{"formula": "ZnEt2 adsorbed on Ge(100)-(2×1), with one H on each dimer atom", "case": "coverage 0.78 per nm², intact", "xc": "RPBE-D3//r²SCAN+rVV10", "remark": "not checked against measurements; at best metastable, as a reacted form is lower in r2SCAN+rVV10", "adsorption energy (negative if bound) [eV]": -0.57}
{"formula": "Ni5Al3", "sg": "Cmmm, No. 65", "case": "Ni_i defect, with the a axis shorter than b", "xc": "PBEsol + transition-state theory with r²SCAN vibrations", "remark": "the same calculation in r2SCAN missed its lab check on diffusion in compounds", "log10 of the defect's own diffusion coefficient in cm²/s at 300 °C (along b)": -5.8}
{"formula": "an isolated pair of neutral Sc and Ta atoms", "case": "lowest electronic state found, relative to the separate atoms", "xc": "scalar-relativistic LDA", "remark": "not checked against measurements", "interaction energy (0.3 Å apart) [eV]": 8652.9, "interaction energy (0.35 Å apart) [eV]": 5764.4, "interaction energy (0.4 Å apart) [eV]": 3941.2, "interaction energy (0.45 Å apart) [eV]": 2745.5, "interaction energy (0.5 Å apart) [eV]": 1960.1, "interaction energy (0.6 Å apart) [eV]": 1069.5}
{"formula": "cyclo[CCH(O)CHCHCHCH]* → cyclo[CCCH(O)CHCHCH]* + H* on Ru(10-11)", "xc": "r²SCAN+rVV10//rev-vdW-DF2", "remark": "not checked against measurements", "reaction energy (each species adsorbed separately) [eV]": -0.09}
{"formula": "H_i defect in amorphous In-Ga-Zn oxide, cation ratio In:Ga:Zn = 4:2:3", "case": "mean over O sites bonded to 1 In + 2 Ga + 1 Zn", "xc": "DFT (r2SCAN)", "remark": "a learned potential made the glass; not checked against measurements", "energy relative to the average O site (charge +1) [eV]": 0.21}
{"formula": "one Mo atom on free-standing monolayer GaSe with one Se vacancy in the upper face", "xc": "RPBE on r²SCAN+rVV10 geometries", "remark": "not checked against measurements; the top is a crossing of two electronic states; a trap on the path costs more to leave; from below, a trap on the path costs more to leave; leaving the opening costs more", "barrier to pass through the sheet from where it lands (from above) [eV]": 1.57, "barrier to pass through the sheet from where it lands (from below) [eV]": 0.07}
{"formula": "gaseous PH2(iPr)", "case": "name: isopropylphosphine", "xc": "CCSD(T)//ωB97X-D3(BJ)", "remark": "not checked against measurements", "adiabatic ionization energy [eV]": 8.72}
{"formula": "amorphous Ga-Zn-O with Ga:Zn = 2:1", "case": "O atom (bonded to 2 Ga and 1 Zn; 1.59 Å from the defect) at interstitial H (charge +1; as a hydroxyl; nearest metals Zn at 2.2 Å, Zn at 2.4 Å, Zn at 2.5 Å, Ga at 2.7 Å and Zn at 2.9 Å)", "xc": "DFT (r2SCAN)", "remark": "such values missed their lab check; a learned potential made the glass", "quadrupole coupling C_Q of ¹⁷O [MHz]": 3.43, "field-gradient asymmetry η": 0.42}
{"formula": "gas-phase reaction BCl(OiPr)2 → B(OiPr)2 + Cl", "xc": "r²SCAN-D4//PBE0-D3(BJ)", "remark": "not checked against measurements", "bond dissociation enthalpy at 298 K [kJ/mol]": 501.9}
{"formula": "InGaZnO4", "sg": "P2/m", "case": "Pt on Ga's site, with its cations ordered, net spin 0 μB at charge +1 and 1 μB at charge 0", "xc": "hybrid DFT (HSE06)", "remark": "such values missed their lab check", "relaxation energy (charge +1, from the geometry of charge 0) [eV]": 1.08, "Huang Rhys factor (charge +1, from the geometry of charge 0)": 23, "effective phonon energy (charge +1, along the +1/0 configuration coordinate) [meV]": 42, "relaxation energy (charge 0, from the geometry of charge +1) [eV]": 1.11, "Huang Rhys factor (charge 0, from the geometry of charge +1)": 27, "effective phonon energy (charge 0, along the +1/0 configuration coordinate) [meV]": 36}
{"formula": "c-silicon", "case": "Cl_i defect, net spin 0 μB at charge +1 and 1 μB at charge 0", "xc": "DFT (r2SCAN)", "remark": "depends on the cell's size; such barriers missed their lab check, and real ones can be far lower", "Marcus capture barrier (electron capture at charge +1) [eV]": 0.01}
{"formula": "hydroxylated (-111) surface of monoclinic HfO2 with 2.3 terminal and 2.3 bridging OH groups per nm²", "case": "surface O atom (bonded to Hf, and to Hf of the adsorbate; accepting an H bond from O; level with the adsorbate-free surface's top heavy atom) beside the adsorbed product of the step O-H* + Hf(OiPr)4 → O-Hf(OiPr)3* + iPrOH, coverage 0.76 per nm²", "xc": "r²SCAN ΔSCF on r²SCAN+rVV10 geometries", "remark": "its lab check passed, but had no case like this; the product may have lower forms", "core-level O 1s binding energy (from the vacuum level of the adsorbate-free surface, calibrated to one measured line) [eV]": 534.95, "core-level O 1s binding-energy shift (relative to the substrate's own line) [eV]": -0.25, "initial-state part of the O 1s shift (relative to the substrate's own line) [eV]": -0.32, "final-state (screening) part of the O 1s shift (relative to the substrate's own line) [eV]": 0.07}
{"formula": "amorphous Ga2O3", "case": "O atom (bonded to 3 Ga; 3.99 Å from the defect) at an O vacancy (charge 0; the missing O was bonded to 3 Ga; nearest metals Ga at 1.6 Å, Ga at 1.6 Å, Ga at 1.9 Å, Ga at 3.4 Å and Ga at 3.5 Å)", "xc": "HSE06 on r²SCAN geometries", "remark": "such values missed their lab check; a learned potential made the glass; the sign means little, as η is near 1", "quadrupole coupling C_Q of ¹⁷O [MHz]": 2.77}
{"formula": "Si_Se point defect in suspended monolayer InSe", "xc": "r²SCAN+rVV10", "remark": "such values missed their lab check", "transition level above valence band (+2/+1) [eV]": -0.31, "transition level below conduction band (+2/+1) [eV]": 2.38, "transition level relative to the vacuum level (+2/+1) [eV]": -6.58, "transition level above valence band (+1/0) [eV]": 0.15, "transition level below conduction band (+1/0) [eV]": 1.92, "transition level relative to the vacuum level (+1/0) [eV]": -6.12}
{"formula": "gaseous Si(CH2tBu)F3", "case": "name: trifluoro(neopentyl)silane", "xc": "binary-encounter-Bethe (BEB) theory on Hartree-Fock orbitals with an ωB97M-V threshold", "remark": "not checked against measurements", "total electron-impact ionization cross section at 12 eV [Å²]": 0.0687, "total electron-impact ionization cross section at 15 eV [Å²]": 0.795, "total electron-impact ionization cross section at 20 eV [Å²]": 3.67, "total electron-impact ionization cross section at 30 eV [Å²]": 9.41, "total electron-impact ionization cross section at 50 eV [Å²]": 15.0, "total electron-impact ionization cross section at 70 eV [Å²]": 16.7}
{"formula": "Zr5Sn4", "sg": "P63/mcm", "case": "r2SCAN structure", "xc": "LAK + Boltzmann transport with a constant mean free path", "remark": "the same calculation in r2SCAN missed its lab check; so anisotropic that a polycrystal's value can lie far from the mean", "apparent carrier density from the size of the mean Hall coefficient at 295 K [×10²² cm⁻³]": 1.63, "Hall mobility at 295 K per nm of mean free path [cm²/(V s)]": 1.63}
{"formula": "dissociation of adsorbed MoO2I2 into adsorbed MoO2I and I on Mo(110)", "xc": "harmonic transition-state theory on optB88-vdW//rev-vdW-DF2", "remark": "the same calculation in rev-vdW-DF2 missed its lab check on barriers; it probably has a faster way to split", "log10 of the forward rate constant in s⁻¹ (200 °C)": 9.6, "log10 of the forward rate constant in s⁻¹ (300 °C)": 10.2, "log10 of the forward rate constant in s⁻¹ (400 °C)": 10.5, "log10 of the reaction probability per collision from the gas (300 °C)": 0.0}
{"formula": "gas-phase dissociative electron attachment e⁻ + Hf(CH2SiMe3)Cl3 → Hf(CH2SiMe3)Cl2 + Cl⁻", "xc": "PBE0-D3(BJ)//ωB97X-D3(BJ)", "remark": "not checked against measurements", "thermochemical threshold energy at 0 K [eV]": 1.83}
{"formula": "TaBr5/Al(CH3)3 process for Ta, TaBr5(g) + 5 Al(CH3)3(g) → Ta(s) + 5 Al(CH3)2Br(g) + 5 CH3(g)", "xc": "r²SCAN+rVV10//rev-vdW-DF2", "remark": "this method missed its lab check, putting depositions too far uphill", "electronic reaction energy [eV]": 6.09, "reaction free energy with each gas at 1 bar (200 °C) [eV]": 2.84, "reaction free energy with each gas at 1 bar (300 °C) [eV]": 2.25, "reaction free energy with each gas at 1 bar (400 °C) [eV]": 1.67}
{"formula": "ferroelectric lithium tantalate", "case": "Si_i defect", "xc": "r²SCAN with HSE06 band edges", "remark": "a lower state may be missing; a further charge may be stable", "lowest stable charge [e]": 1}
{"formula": "wurtzite GaN", "sg": "P63mc", "case": "Mn on Ga's site next to interstitial H, charge +1, Cs symmetry, local vibrational mode: the 2nd highest of 4, a bend or wag of H across its bond to N", "xc": "HSE06 at r²SCAN's lattice", "remark": "may lie within the host's longitudinal optical band", "harmonic wavenumber [cm-1]": 782}
{"formula": "S on the Ni sublattice at the Σ5 (310)[001] symmetric tilt GB of NiSi2 with the fluorite structure", "case": "substituting for Ni 1.0 Å from the boundary plane, one solute atom per 0.92 nm²", "xc": "DFT (r2SCAN)", "remark": "not checked against measurements; the solute relaxes over 1 Å off that site", "segregation energy from a substitutional site in bulk NiSi2 (negative if bound) [eV]": -1.84}
{"formula": "Si-terminated tetragonal WSi2(112) surface with one Si atom at 2.5 Å depth replaced by Al", "xc": "RPBE on rescaled rev-vdW-DF2 geometries", "remark": "the same calculation in rev-vdW-DF2 missed its lab check on pure metals", "substitution energy (Al taken from solid Al, Si returned to solid Si) [eV]": 0.20, "segregation energy (from the like site 4.4 Å deep, negative if this site is favored) [eV]": 0.01}
{"formula": "gaseous V(OiPr)2", "case": "name: diisopropoxovanadium", "xc": "ωB97M-V//ωB97X-D3(BJ)", "remark": "not checked against measurements", "vertical ionization energy [eV]": 7.10, "adiabatic ionization energy [eV]": 6.88, "vertical electron affinity [eV]": 0.36, "adiabatic electron affinity [eV]": 0.44, "anion vertical detachment energy [eV]": 0.44}